Simulation summary

O vacancy with 2 of its neighboring O swapped for 2 N, near the a-HfO$_{2}$/a-InGa$_{3}$Zn$_{2}$O$_{8}$ interface, z = 0.7 Å into amorphous InGa$_{3}$Zn$_{2}$O$_{8}$, with z = 0 at interface 1 | HSE06 hybrid DFT (remark: one site in one model; a metastable level; the glass itself may hold the carrier; the defect moves or rebonds away from this site; includes a wider rearrangement of the stack; this method missed its lab check) | transition level above valence band of amorphous InGa3Zn2O8 (+2/+1) 2.56 eV | transition level above valence band of amorphous InGa3Zn2O8 (+1/0) 1.99 eV
oxygen vacancy near the a-Al$_{2}$O$_{3}$/a-InGa$_{3}$Zn$_{2}$O$_{8}$ interface, z = 2.0 Å into amorphous Al$_{2}$O$_{3}$, with z = 0 at interface 1 | HSE06 hybrid DFT (remark: one site in one model; a metastable level; this method missed its lab check) | transition level above valence band of amorphous InGa3Zn2O8 (+1/0) 2.50 eV